First-principles data

Tl2PdCl6 in Fm-3m was studied in DFT-HSE06, where its calculated band gap equals 1.71 eV.
Within r2SCAN+rVV10, SnWO<sub>4</sub> in P2<sub>1</sub>/c, #14 is found to have a calculated min. direct gap of 2.61 eV. In the lab, SnWO4 (β (cubic), P213) shows a band gap of 2.7 eV (direct, approximate).
Within DFT-r2SCAN, CsNa2Li2Cl5 in Amm2 is found to have a formation energy per atom of -2.08 eV/atom.
ZnI<sub>2</sub> in P-4m2, #115 was studied in DFT-HSE06, where its calculated band gap equals 3.46 eV. Experimentally, ZnI2 (I41/acd) has a band gap of 4.75 eV.